Simulation summary

According to r²SCAN, P on the Se site neighboring Nb on the W site in 2H-WSe2 [P63/mmc, #194] (2H structure with measured lattice constants, Cs-symmetric defect in charge state 0) has a mean distance from P to 2 W neighbours (for the defect's P) of 2.372 Å and a net spin moment of 0 μB.